First-principles data

rhombohedral BiLi2CsBr6 (R-3), point defect Ge_{Bi}, 1/4 substitution by HSE -> theoretical largest gap near EF 2.414 eV, theoretical HOMO-LUMO energy gap ΔEHL 0.863 eV, total magnetization of the cell 1 μ_B, largest local magnetic moment (spin contribution) 0.248 μ_B
triclinic Cu6Pt5Pd2NiCo2 (P1) by PET-OMat-S (machine-learned potential) -> compression modulus 177 GPa
Au4Si, (110) film, thickness ~8 Å, Cd replacing the outermost Au atoms by optB88-vdW -> theoretical band gap 0.00 eV
trigonal GaIn2P2As (P-3m1), point defect Se_{As}, 1/4 substitution by HSE -> mean density of states in a window of roughly ±0.4 eV centred on EF 0.332 states/eV per atom
ZrNi5Pt3 (Imm2) by r²SCAN (remark: doubtful) -> energy relative to the composition-weighted average of ZrPt8 and ZrNi8 in their I4/mmm forms -70.09 meV per atom
monoclinic FeSrN2 (001) surface (P21/c), 12.3-Å-thick slab by GGA-PBEsol -> E_surf 0.99 J m⁻²
tetragonal PbAgCs2Cl6 (I4/m), point defect Ag_{Cl}^0, 40-atom supercell, referenced to the pure elements by DFT-LDA (remark: doubtful: it includes the strain energy of another functional's geometry) -> E_form 1.48 eV
Na2HgSnSe4 (I-4), (100) surface, 16.8 Å film by GGA-PBEsol -> E_surf 0.20 J m⁻²